WC predicts that In2Ag3NiAu2 in No. 21 (remark: doubtful: it includes the strain energy of another functional's geometry) has a mixing energy relative to AuAg2In and AuNi2In in the I-4m2 structure of 32.67 meV atom⁻¹.